First-principles data

LAK on r2SCAN geometries gives an O atom (bonded to 1 In, 1 Ga and 1 Zn at 1.89 to 2.00 Å) in InGaZnO4 (amorphous, low density, 5.24 g/cm³) (undefected host, quenched structure no. 8) (remark: such values missed their lab check; a learned potential made the glass) a C_Q(¹⁷O) of 4.54 MHz.